First-principles data

| Formula | Space group | Functional | Nearest-neighbour Pt–Si distance [Å] | Nearest-neighbour Pd–Si distance [Å] | Nearest-neighbour Ba–Pt distance [Å] |
|---|---|---|---|---|---|
| trigonal BaPdPt₂Si₂ | P3̄m1 | r²SCAN | 2.43 | 2.73 | 3.48 |